[DFT (r2SCAN)] Dy2W3O12 [C2/c]: elastic tensor component C46 = 2.5 GPa